Calculated properties

[r2SCAN+rVV10] Y4BeI5 [C2/m, monoclinic]: magnetic moment per atom = 0.00 μB per atom
[r2SCAN] Zn2GaO2N [Cmc21]: magnetic moment per atom = 0.00 μB per atom
[r2SCANh] arsenopyrite-type FeAsSe: magnetic moment per atom = 0.00 μB per atom
[r2SCAN+rVV10] PbGe3Se4 [R3m, rhombohedral]: magnetic moment per atom = 0.00 μB per atom